Calculated properties

Ba2BiGe2 in P4/mbm, no. 127 by r2SCAN+rVV10 -> Im ε_inter at ħω = 0.5 eV 29, Im ε_inter at ħω = 0.75 eV 19, Im ε_inter at ħω = 1 eV 23, Im ε_inter at ħω = 1.25 eV 28, Im ε_inter at ħω = 1.5 eV 26, Im ε_inter at ħω = 2 eV 18